Calculated properties

[PBEsol on r²SCAN+rVV10 geometries] free-standing (110) slab of tetragonal (P42/nmc) HfO₂ with 6 cation layers, indexed on a 3.6 × 3.6 × 5.2 Å cell, with 1 × (O replaced by NH) on each face per 26 Å² cell (remark: not checked against measurements; the film left that phase as it relaxed, and what it became depends on the search; the bare film was held to its symmetry): ΔE per O → NH substitution vs. the bare slab (NH₃ in, H₂O out, negative if favorable) = -0.172 eV
[LDA on r²SCAN+rVV10 geometries] free-standing (110) slab of tetragonal (P42/nmc) ZrO₂ with 6 cation layers, indexed on a 3.6 × 3.6 × 5.2 Å cell, with 2 HF taken up on each face per 26 Å² cell (remark: not checked against measurements; the bare film is only metastable; it may have no barrier to the lower form; only metastable): mean HF uptake energy per molecule, relative to the adsorbate-free film (negative if downhill) = -2.773 eV
[one-shot HSE06 on r²SCAN+rVV10 orbitals and geometries] a free-standing (001) film of 6 cation layers cut from polar orthorhombic (Pca21) Hf0.5Zr0.5O2, polar axis c, Hf and Zr in alternate planes, with 1 × (F⁻ added on the positive face and H⁺ added on the negative face) per 26 Å² cell (remark: not checked against measurements; rough, as the bare film leaves this phase): formation energy per pair of surface charges from the clean film and HF (negative when energetically favoured) = -0.636 eV